Calculated properties

When Ta on Hf's site next to interstitial N in monoclinic HfO2 [P21/c] (charge -3, spin 1/2, about C1 symmetry, nucleus: Hf with 7 O at 2.04 to 2.24 Å, 3.48 Å from the atom with the most spin) is calculated with r2SCAN on HSE06 geometries (remark: hardly checked against measurements for such a metal; the isotropic part lacks core polarization), the A_iso(¹⁷⁷Hf) is 8.72 MHz and the ¹⁷⁷Hf anisotropic hyperfine parameter b (A∥ = a + 2b) is -0.29 MHz.